Relaxed structures from a DFT study of these cases:
- Au on Si's site with added H near the interface of SiO2 on Si(001)
- Au on Si's site near the interface of SiO2 on Si(001)

They can include metastable forms and reference structures, such as a clean host or a free molecule. Learned potentials proposed many of the starting structures, and made any amorphous part.

A periodic cell (AuH6O86Si165, charge -3), relaxed in HSE06:
258
Lattice="12.1738 0 0 0 12.1738 0 -0.3008 0.1299 29.8115" pbc="T T T"
O 0.969 8.332 0.024
O 5.982 6.078 0.121
Si 9.367 11.263 0.139
O 3.825 1.382 0.232
Si 2.463 8.955 0.425
O 10.443 10.13 0.516
Si 2.275 0.925 0.572
Si 5.301 1.919 0.724
Si 4.494 5.56 0.656
Si 7.464 6.625 0.704
Si 11.728 7.69 0.662
Si 7.129 10.57 0.664
Si 11.915 3.916 0.772
Si 9.569 3.304 0.936
O 9.857 0.353 0.996
Si 2.33 10.984 1.706
Si 3.524 7.345 1.841
Si 6.122 0.082 1.954
Si 1.129 2.438 1.973
Si 12.107 5.88 2.009
Si 7.21 8.592 1.961
Si 10.919 9.444 1.953
Si 4.83 3.74 2.083
Si 8.422 4.983 2.067
Si 9.665 1.406 2.241
Si 0.527 10.416 3.194
Si 4.179 11.563 3.168
Si 2.93 3.147 3.336
Si 1.773 6.646 3.282
Si 5.328 8.013 3.264
Si 6.649 4.292 3.428
Si 10.258 5.562 3.415
Si 9.049 9.091 3.351
Si 7.814 0.691 3.458
Si 11.594 1.776 3.46
Si 3.552 1.224 4.579
Si 1.135 8.55 4.57
Si 4.751 9.809 4.649
Si 10.891 3.674 4.702
Si 2.374 4.921 4.744
Si 5.997 6.182 4.662
Si 8.446 10.957 4.684
Si -0.042 12.111 4.746
Si 7.214 2.491 4.802
Si 9.662 7.349 4.787
Si 1.788 0.613 6.038
Si 5.34 1.848 6.03
Si 11.532 7.973 6.046
Si 2.936 9.158 5.999
Si 6.594 10.375 6.022
Si 9.081 3.071 6.085
Si 0.528 4.307 6.063
Si 4.208 5.534 6.064
Si 7.806 6.739 6.076
Si 10.263 11.547 6.058
Si 5.994 0.038 7.382
Si 9.673 1.218 7.4
Si 1.15 2.457 7.386
Si 4.78 3.678 7.404
Si 8.449 4.899 7.416
Si -0.064 6.134 7.411
Si 3.569 7.356 7.403
Si 7.197 8.567 7.415
Si 10.888 9.76 7.44
Si 2.363 10.972 7.402
Si 7.828 0.643 8.746
Si 11.49 1.847 8.741
Si 2.954 3.094 8.768
Si 6.623 4.271 8.755
Si 10.277 5.521 8.764
Si 1.757 6.724 8.773
Si 5.394 7.941 8.784
Si 9.034 9.146 8.77
Si 0.542 10.39 8.785
Si 4.188 11.592 8.75
Si -0.063 0.061 10.13
Si 3.556 1.25 10.106
Si 7.237 2.462 10.128
Si 10.909 3.678 10.102
Si 5.993 6.078 10.126
Si 9.634 7.318 10.13
Si 1.132 8.545 10.121
Si 4.785 9.785 10.112
Si 8.446 11 10.107
Si 2.367 4.905 10.152
Si 2.989 9.106 11.448
Si 1.748 0.667 11.518
Si 5.383 1.861 11.458
Si 9.068 3.117 11.472
Si 0.53 4.306 11.492
Si 4.183 5.534 11.526
Si 7.817 6.675 11.499
Si 11.471 7.893 11.456
Si 6.621 10.39 11.458
Si 10.273 11.625 11.467
Si 9.694 1.308 12.824
Si 0.002 6.129 12.821
Si 7.224 8.55 12.789
Si 10.881 9.763 12.76
Si 2.33 10.928 12.763
Si 5.996 12.22 12.816
Si 1.19 2.514 12.912
Si 4.761 3.65 12.854
Si 8.425 4.869 12.932
Si 3.506 7.33 12.869
Si 7.827 0.757 14.143
Si 10.367 5.545 14.13
Si 5.378 7.961 14.094
Si 9.033 9.207 14.091
Si 0.518 10.306 14.13
Si 4.152 11.501 14.108
Si 11.501 1.922 14.229
Si 3.046 3.011 14.34
Si 6.545 4.223 14.258
Au 1.76 6.646 14.326
Si 9.771 7.431 15.425
Si 8.367 11.066 15.399
Si -0.098 12.147 15.407
Si 5.97 6.17 15.462
Si 4.742 9.721 15.517
Si 3.597 1.061 15.569
Si 10.974 3.774 15.603
Si 1.019 8.536 15.592
Si 7.156 2.407 15.729
Si 2.577 4.862 15.674
Si 7.959 6.606 16.581
Si 6.416 10.896 16.712
Si 10.259 11.456 16.709
Si 1.798 0.092 16.79
Si 8.931 3.587 16.831
Si 2.772 9.372 16.817
Si 5.533 1.024 16.948
Si 0.754 4.312 16.948
Si 11.264 8.553 16.911
O 8.332 5.091 17.096
Si 4.384 5.507 17.061
O 10.619 9.995 17.356
O 2.432 10.879 17.39
O 0.386 5.752 17.635
H 9.992 0.231 17.826
H 5.088 4.468 17.887
O 7.816 7.611 17.875
O 6.871 10.152 18.131
O 1.255 0.791 18.168
O 3.09 8.431 18.158
O 0.963 3.375 18.306
O 9.243 3.133 18.392
O 11.327 7.86 18.409
Si 4.16 7.298 18.61
Si 11.7 6.362 18.825
Si 7.02 8.674 18.766
Si 1.566 2.091 19.043
O 5.54 8.082 19.01
O 10.358 5.502 19.06
Si 4.598 1.333 19.157
O 3.182 2.166 19.252
Si 9.672 4.149 19.573
O 4.341 12.027 19.833
O 3.719 6.724 20.118
O 5.617 2.116 20.17
O 0.406 6.352 20.176
O 7.843 8.832 20.162
O 0.783 1.914 20.469
O 10.74 3.381 20.489
O 8.403 4.593 20.457
H 2.137 10.993 20.594
O 6.086 5.737 20.809
Si 3.464 11.393 21.048
O 7.984 1.462 21.106
H 2.406 7.945 21.052
O 10.577 0.855 21.168
Si 11.533 2.177 21.166
O 8.702 11.145 21.151
Si 4.701 6.363 21.356
Si 6.524 2.023 21.49
Si 7.264 4.906 21.519
Si 8.115 9.682 21.494
Si 0.547 6.956 21.642
Si 9.096 0.437 21.663
O 1.745 8.03 21.747
O 4.21 10.115 21.711
O 6.691 3.509 22.11
O 11.349 7.677 22.079
O 3.323 0.341 22.222
O 5.035 7.687 22.218
O 4.012 5.232 22.293
O 6.726 9.78 22.307
O 9.191 9.018 22.487
O 5.836 1.082 22.632
O 0.779 5.692 22.634
Si 5.234 9.244 22.58
O 11.771 2.64 22.708
O 7.771 5.796 22.782
Si 4.315 1.136 23.201
O 3.876 2.684 23.188
O 9.983 4.574 23.217
Si 10.38 8.24 23.212
O 9.022 0.528 23.287
Si 3.88 4.241 23.554
Si 11.014 3.504 23.837
Si 8.956 5.641 23.861
O 9.724 7.039 24.089
Si 1.081 5.313 24.157
O 11.246 9.16 24.236
O 5 9.418 24.19
O 2.471 4.532 24.276
O 11.295 0.239 24.486
Si 9.846 0.939 24.598
O 4.232 0.461 24.685
O -0.068 4.311 24.718
O 5.043 4.523 24.656
O 10.111 2.523 24.75
O 1.134 6.664 25.027
O 1.687 11.995 24.979
O 4.799 7.056 25.162
O 8.413 5.114 25.284
Si 5.431 8.511 25.458
O 7.053 8.503 25.637
Si 0.215 12.155 25.628
Si 4.946 5.608 25.849
Si 11.168 9.372 25.843
Si 3.081 12.279 25.763
O 9.072 0.458 25.911
O 9.584 9.415 26.136
O -0.251 10.743 26.308
Si 1.123 7.37 26.472
O 2.259 8.52 26.505
O 0.319 1.304 26.596
O 11.87 8.13 26.63
Si 8.065 9.271 26.649
O 2.908 1.391 26.74
O 6.283 5.726 26.732
O 3.297 11.006 26.729
Si 7.759 5.078 26.752
O 3.688 5.217 26.764
O 7.464 10.766 26.824
O 4.806 8.99 26.878
O 7.471 3.561 27.209
Si 8.292 12.104 27.201
Si 3.312 9.483 27.263
Si 1.564 1.921 27.481
O 1.758 3.542 27.631
O 1.401 6.199 27.575
O 7.297 1.052 27.774
Si 2.491 4.999 27.816
O 8.72 5.899 27.768
O 8.154 8.481 28.05
Si 7.299 2.528 28.433
O 9.326 11.719 28.376
Si 8.731 7.163 28.82
O 3.003 9.389 28.846
O 1.289 1.209 28.905
H -0.173 4.277 29.168
H 6.053 10.489 29.225
O 5.901 2.598 29.258
O 3.175 5.172 29.271
O 10.26 7.44 29.341
O 8.565 2.832 29.374

A periodic cell (AuH7O86Si165, charge -2), relaxed in r2SCAN:
259
Lattice="12.1738 0 0 0 12.1738 0 -0.3008 0.1299 29.8115" pbc="T T T"
O 5.975 6.062 0.093
Si 9.356 11.246 0.111
O 3.811 1.389 0.196
Si 2.464 8.947 0.403
Si 2.262 0.922 0.538
O 10.42 10.09 0.473
Si 4.487 5.548 0.641
Si 11.73 7.676 0.632
Si 7.113 10.561 0.629
Si 5.288 1.92 0.695
Si 11.909 3.906 0.73
Si 7.459 6.61 0.676
Si 9.561 3.283 0.894
O 9.874 0.312 0.996
Si 2.321 10.98 1.675
Si 3.518 7.336 1.822
Si 6.112 0.077 1.92
Si 1.118 2.431 1.946
Si 7.202 8.582 1.93
Si 10.909 9.43 1.921
Si 8.413 4.961 2.038
Si 12.102 5.866 1.981
Si 4.822 3.731 2.07
Si 9.662 1.392 2.216
Si 4.17 11.558 3.143
Si 5.323 8.005 3.242
Si 0.515 10.413 3.162
Si 2.919 3.138 3.316
Si 1.764 6.637 3.26
Si 9.04 9.084 3.326
Si 7.805 0.684 3.43
Si 11.582 1.777 3.445
Si 6.642 4.278 3.414
Si 10.249 5.551 3.389
Si 1.121 8.546 4.545
Si 3.544 1.216 4.563
Si 5.99 6.174 4.645
Si 4.742 9.802 4.625
Si 10.877 3.672 4.693
Si 2.364 4.913 4.725
Si 8.436 10.951 4.662
Si 12.124 12.105 4.722
Si 7.203 2.474 4.79
Si 9.65 7.339 4.763
Si 1.779 0.605 6.02
Si 5.329 1.83 6.025
Si 4.199 5.526 6.046
Si 11.52 7.966 6.025
Si 2.925 9.152 5.977
Si 6.583 10.367 6.004
Si 10.255 11.542 6.038
Si 9.064 3.064 6.078
Si 0.519 4.301 6.05
Si 7.796 6.732 6.063
Si 9.663 1.21 7.388
Si 1.14 2.449 7.372
Si 4.773 3.671 7.388
Si 8.427 4.896 7.413
Si -0.075 6.129 7.398
Si 3.558 7.35 7.386
Si 7.186 8.562 7.402
Si 10.876 9.753 7.424
Si 2.354 10.963 7.386
Si 5.977 12.187 7.384
Si 7.817 0.631 8.735
Si 11.482 1.837 8.731
Si 2.952 3.08 8.749
Si 6.599 4.268 8.763
Si 10.265 5.516 8.751
Si 1.748 6.719 8.761
Si 5.379 7.936 8.774
Si 9.021 9.146 8.758
Si 0.532 10.388 8.768
Si 4.167 11.563 8.761
Si -0.071 0.053 10.127
Si 3.555 1.244 10.099
Si 7.23 2.45 10.119
Si 10.895 3.668 10.088
Si 2.367 4.891 10.133
Si 5.968 6.085 10.136
Si 9.614 7.314 10.115
Si 1.122 8.546 10.107
Si 4.766 9.754 10.138
Si 8.434 10.994 10.106
Si 11.452 7.915 11.429
Si 1.746 0.668 11.507
Si 5.385 1.844 11.454
Si 9.061 3.102 11.466
Si 0.535 4.276 11.463
Si 4.159 5.516 11.546
Si 7.804 6.674 11.498
Si 2.952 9.087 11.484
Si 6.61 10.383 11.467
Si 10.262 11.622 11.467
Si -0.032 6.117 12.746
Si 9.695 1.305 12.833
Si 7.194 8.537 12.798
Si 10.853 9.761 12.769
Si 2.33 10.945 12.77
Si 5.994 12.215 12.83
Si 1.192 2.506 12.915
Si 4.786 3.633 12.857
Si 8.422 4.861 12.916
Si 3.453 7.294 12.939
Si 10.357 5.535 14.113
Si 5.359 7.951 14.145
Si 9.008 9.192 14.114
Si 0.5 10.355 14.118
Si 4.151 11.505 14.135
Si 7.832 0.752 14.155
Si 11.504 1.93 14.242
Si 3.07 2.989 14.332
Si 6.566 4.221 14.272
Au 1.671 6.625 14.375
H 0.409 6.185 15.283
Si 9.784 7.416 15.432
Si 8.377 11.065 15.42
Si -0.087 12.171 15.44
Si 6.003 6.165 15.493
Si 3.613 1.067 15.607
Si 10.988 3.789 15.614
Si 1.065 8.634 15.593
Si 4.775 9.738 15.556
Si 7.183 2.407 15.748
Si 2.643 4.829 15.695
Si 7.988 6.603 16.621
Si 10.269 11.458 16.729
Si 1.811 0.104 16.83
Si 6.446 10.911 16.759
Si 8.957 3.585 16.861
Si 11.294 8.543 16.907
Si 2.82 9.395 16.854
Si 5.56 1.041 16.98
Si 0.786 4.314 16.968
O 8.344 5.085 17.14
Si 4.426 5.506 17.098
O 10.65 9.986 17.344
O 2.457 10.892 17.431
O 0.473 5.759 17.669
H 9.993 0.212 17.861
H 5.108 4.444 17.909
O 7.846 7.618 17.903
O 1.252 0.78 18.211
O 3.087 8.421 18.175
O 6.906 10.162 18.172
O 0.985 3.362 18.306
O 9.296 3.126 18.412
O 11.381 7.86 18.402
Si 4.17 7.298 18.644
Si 11.756 6.367 18.847
Si 7.042 8.676 18.802
O 10.41 5.502 19.045
O 5.55 8.093 19.015
Si 1.581 2.089 19.076
Si 4.624 1.351 19.18
O 3.199 2.17 19.261
Si 9.711 4.161 19.59
O 4.384 12.03 19.826
O 3.725 6.728 20.142
O 5.625 2.156 20.189
O 0.455 6.373 20.198
O 7.857 8.812 20.201
O 8.424 4.621 20.44
O 0.81 1.938 20.505
O 10.776 3.413 20.524
H 2.161 11.014 20.556
O 6.085 5.72 20.801
Si 3.487 11.394 21.034
O 8.001 1.469 21.072
H 2.425 7.978 21.131
O 8.727 11.145 21.135
O 10.596 0.869 21.161
Si 11.551 2.19 21.199
Si 4.715 6.36 21.379
Si 6.553 2.038 21.499
Si 7.288 4.921 21.516
Si 8.131 9.693 21.52
Si 9.11 0.444 21.647
Si 0.564 6.947 21.684
O 4.212 10.095 21.682
O 1.773 8.008 21.841
O 6.742 3.519 22.129
O 11.352 7.671 22.08
O 3.349 0.34 22.206
O 5.083 7.692 22.216
O 4.016 5.244 22.324
O 6.733 9.822 22.317
O 9.2 9.032 22.524
O 5.865 1.082 22.631
Si 5.246 9.256 22.579
O 11.782 2.635 22.745
O 0.761 5.662 22.655
O 7.794 5.84 22.759
Si 4.338 1.134 23.195
O 3.894 2.683 23.172
O 9.982 4.571 23.218
Si 10.399 8.243 23.23
O 9.013 0.541 23.268
Si 3.881 4.233 23.574
Si 11.006 3.503 23.865
Si 8.963 5.652 23.858
O 9.749 7.039 24.113
Si 1.075 5.297 24.184
O 11.281 9.163 24.241
O 4.99 9.432 24.184
O 2.463 4.504 24.293
O 11.285 0.227 24.465
Si 9.837 0.933 24.589
O 4.246 0.453 24.675
O 5.045 4.506 24.68
O 10.094 2.518 24.766
O -0.084 4.309 24.759
O 1.133 6.66 25.036
O 1.69 11.992 24.959
O 4.801 7.051 25.126
O 8.384 5.115 25.262
Si 5.434 8.505 25.438
O 7.061 8.486 25.6
Si 0.215 12.159 25.605
Si 3.085 12.276 25.748
Si 11.175 9.383 25.848
O 9.052 0.437 25.89
Si 4.942 5.618 25.852
O 9.584 9.428 26.116
O -0.246 10.756 26.314
Si 1.117 7.376 26.481
O 2.26 8.522 26.493
O 0.311 1.324 26.556
O 11.864 8.139 26.645
Si 8.063 9.259 26.622
O 2.907 1.394 26.72
Si 7.745 5.074 26.738
O 6.275 5.744 26.746
O 3.31 11.005 26.718
O 3.671 5.256 26.763
O 7.441 10.746 26.81
O 4.818 8.974 26.867
O 7.453 3.551 27.177
Si 3.323 9.479 27.248
Si 8.267 12.089 27.179
Si 1.556 1.928 27.451
O 1.749 3.55 27.604
O 1.384 6.21 27.595
O 7.261 1.034 27.748
Si 2.475 5.006 27.811
O 8.727 5.874 27.753
O 8.152 8.464 28.024
Si 7.279 2.514 28.399
O 9.313 11.72 28.352
Si 8.732 7.147 28.795
O 3.018 9.38 28.834
O 1.269 1.208 28.874
H -0.17 4.274 29.13
O 5.885 2.61 29.231
H 6.034 10.478 29.19
O 8.557 2.794 29.34
O 3.16 5.146 29.271
O 10.265 7.425 29.313
O 0.668 8.454 29.802

A periodic cell (AuH7O86Si165, charge +2), relaxed in r2SCAN:
259
Lattice="12.1738 0 0 0 12.1738 0 -0.3008 0.1299 29.8115" pbc="T T T"
O 0.98 8.317 0.008
O 5.983 6.058 0.107
Si 9.379 11.238 0.092
O 3.827 1.383 0.22
Si 2.477 8.94 0.388
Si 2.274 0.922 0.519
O 10.425 10.065 0.469
Si 4.492 5.544 0.623
Si 11.739 7.663 0.617
Si 7.13 10.558 0.607
Si 5.309 1.917 0.683
Si 11.919 3.902 0.716
Si 7.474 6.608 0.657
Si 9.569 3.272 0.879
O 9.904 0.279 1.014
Si 2.336 10.977 1.678
Si 3.532 7.333 1.828
Si 6.13 0.067 1.914
Si 1.127 2.431 1.942
Si 7.213 8.583 1.921
Si 10.914 9.42 1.914
Si 8.425 4.952 2.027
Si 12.114 5.856 1.986
Si 4.834 3.729 2.07
Si 9.676 1.378 2.204
Si 0.526 10.403 3.147
Si 4.189 11.551 3.131
Si 5.341 8 3.234
Si 2.932 3.131 3.305
Si 1.777 6.629 3.252
Si 9.048 9.08 3.32
Si 7.817 0.676 3.42
Si 11.594 1.773 3.435
Si 6.656 4.272 3.406
Si 10.255 5.542 3.379
Si 1.135 8.541 4.542
Si 3.564 1.208 4.557
Si 6.001 6.166 4.641
Si 4.762 9.796 4.624
Si 10.891 3.663 4.687
Si 2.372 4.902 4.723
Si 8.454 10.951 4.666
Si -0.038 12.095 4.711
Si 7.221 2.462 4.786
Si 9.658 7.332 4.754
Si 1.788 0.599 6.001
Si 5.342 1.823 6.017
Si 0.526 4.296 6.042
Si 4.211 5.513 6.035
Si 11.527 7.963 6.01
Si 2.941 9.148 5.966
Si 6.602 10.368 6.004
Si 10.272 11.551 6.037
Si 9.082 3.057 6.07
Si 7.81 6.726 6.057
Si 9.681 1.218 7.404
Si 1.15 2.437 7.36
Si 4.788 3.659 7.382
Si 8.445 4.886 7.402
Si -0.07 6.126 7.386
Si 3.573 7.341 7.372
Si 7.204 8.553 7.401
Si 10.884 9.748 7.413
Si 2.367 10.958 7.376
Si 5.993 12.186 7.388
Si 7.829 0.637 8.738
Si 11.506 1.849 8.744
Si 2.962 3.052 8.727
Si 6.624 4.25 8.744
Si 10.279 5.515 8.747
Si 1.758 6.712 8.738
Si 0.534 10.404 8.745
Si 5.392 7.929 8.764
Si 9.04 9.154 8.761
Si 4.167 11.569 8.751
Si -0.07 0.047 10.13
Si 3.562 1.233 10.105
Si 7.249 2.456 10.128
Si 10.906 3.689 10.109
Si 2.379 4.871 10.089
Si 6.023 6.075 10.102
Si 9.611 7.3 10.114
Si 1.12 8.543 10.066
Si 4.78 9.746 10.124
Si 8.429 10.993 10.104
Si 5.397 1.836 11.448
Si 11.458 7.966 11.416
Si 2.92 9.124 11.445
Si 1.743 0.657 11.506
Si 9.083 3.114 11.485
Si 0.588 4.273 11.479
Si 4.212 5.432 11.462
Si 7.817 6.675 11.523
Si 6.599 10.388 11.469
Si 10.244 11.644 11.457
Si -0.037 6.145 12.721
Si 9.685 1.307 12.843
Si 3.564 7.249 12.761
Si 7.148 8.536 12.796
Si 10.771 9.764 12.756
Si 2.307 10.933 12.795
Si 5.982 12.214 12.829
Si 1.194 2.483 12.929
Si 4.841 3.624 12.858
Si 8.492 4.885 12.94
Si 8.948 9.199 14.142
Si 0.42 10.346 14.086
Si 4.122 11.546 14.141
Si 7.808 0.765 14.154
Si 10.427 5.58 14.235
Si 5.324 7.947 14.195
Si 11.493 1.909 14.253
Si 3.073 3.03 14.311
Si 6.61 4.228 14.298
Au 1.801 6.745 14.255
Si 8.326 11.083 15.422
Si 5.987 6.154 15.508
H 0.578 7.228 15.534
Si 9.737 7.463 15.494
Si -0.147 12.137 15.48
Si 3.592 1.097 15.638
Si 4.735 9.769 15.559
Si 10.956 3.748 15.662
Si 2.609 4.884 15.673
Si 7.162 2.394 15.767
Si 0.843 8.76 15.785
Si 7.949 6.605 16.674
Si 1.766 0.126 16.832
Si 6.414 10.928 16.788
Si 10.162 11.525 16.787
Si 8.91 3.568 16.906
Si 2.821 9.368 16.889
Si 5.531 1.056 17.02
Si 0.702 4.401 16.973
O 8.299 5.075 17.128
Si 4.389 5.55 17.105
Si 11.076 8.64 17.107
O 2.343 10.856 17.371
O 10.453 10.079 17.521
O 0.37 5.864 17.61
H 9.893 0.377 17.826
H 4.936 4.348 17.805
O 7.828 7.63 17.93
O 1.24 0.844 18.188
O 1.071 3.44 18.24
O 3.057 8.397 18.186
O 6.889 10.168 18.17
O 9.247 3.112 18.437
O 11.259 7.891 18.531
Si 4.156 7.302 18.709
Si 7.029 8.695 18.844
Si 11.688 6.376 18.89
O 10.365 5.473 18.995
O 5.528 8.116 18.994
Si 1.592 2.148 19.07
Si 4.607 1.355 19.23
O 3.206 2.212 19.237
Si 9.673 4.153 19.621
O 4.318 12.026 19.804
O 5.631 2.142 20.201
O 0.432 6.33 20.193
O 3.715 6.723 20.174
O 7.846 8.834 20.218
O 8.391 4.638 20.439
O 0.8 2.008 20.468
O 10.775 3.432 20.513
H 2.137 11.002 20.598
O 6.064 5.723 20.806
O 10.603 0.885 21.134
O 8.014 1.489 21.069
H 2.428 7.966 21.15
O 8.725 11.162 21.121
Si 3.466 11.39 21.065
Si 11.546 2.21 21.207
Si 4.712 6.357 21.431
Si 6.565 2.034 21.523
Si 7.267 4.929 21.54
Si 8.138 9.718 21.549
Si 9.121 0.456 21.646
Si 0.551 6.934 21.69
O 4.224 10.101 21.68
O 1.716 8.044 21.793
O 6.73 3.522 22.138
O 11.323 7.628 22.069
O 3.357 0.358 22.207
O 5.08 7.708 22.219
O 6.737 9.835 22.332
O 4.008 5.246 22.358
O 9.218 9.049 22.521
O 5.876 1.067 22.634
O 0.802 5.658 22.65
Si 5.25 9.27 22.603
O 11.781 2.654 22.741
O 7.781 5.852 22.766
Si 4.352 1.133 23.214
O 3.916 2.682 23.177
O 9.975 4.58 23.206
Si 10.402 8.237 23.234
O 9.03 0.55 23.26
Si 3.883 4.223 23.609
Si 10.999 3.518 23.869
Si 8.959 5.659 23.862
O 9.735 7.048 24.118
Si 1.085 5.295 24.192
O 11.306 9.146 24.23
O 4.99 9.437 24.201
O 2.461 4.481 24.319
O 11.296 0.237 24.458
Si 9.848 0.939 24.589
O 4.261 0.443 24.684
O 5.052 4.5 24.702
O 10.094 2.526 24.763
O -0.093 4.328 24.755
O 1.151 6.663 25.034
O 1.705 11.995 24.958
O 4.818 7.048 25.133
O 8.383 5.11 25.26
Si 5.445 8.503 25.45
O 7.072 8.482 25.598
Si 0.226 12.159 25.598
Si 11.192 9.381 25.837
Si 3.095 12.274 25.755
O 9.054 0.44 25.883
Si 4.955 5.62 25.868
O 9.598 9.43 26.097
O -0.234 10.756 26.303
Si 1.124 7.377 26.479
O 2.269 8.521 26.505
O 0.318 1.323 26.555
O 11.872 8.139 26.646
Si 8.082 9.255 26.609
O 2.919 1.397 26.725
Si 7.752 5.062 26.735
O 3.317 11.008 26.734
O 3.683 5.266 26.782
O 6.286 5.739 26.768
O 7.457 10.736 26.822
O 4.831 8.972 26.881
O 7.465 3.536 27.171
Si 3.336 9.479 27.244
Si 8.279 12.083 27.17
Si 1.562 1.932 27.436
O 1.751 3.552 27.613
O 1.383 6.213 27.601
O 7.269 1.014 27.764
Si 2.474 5.009 27.806
O 8.743 5.848 27.759
O 8.182 8.457 28.016
O 9.337 11.725 28.347
Si 7.291 2.502 28.385
Si 8.749 7.135 28.77
O 3.035 9.379 28.843
O 1.279 1.216 28.873
H -0.145 4.27 29.124
O 5.903 2.611 29.237
H 6.029 10.468 29.185
O 8.566 2.779 29.34
O 3.151 5.146 29.283
O 10.277 7.399 29.32
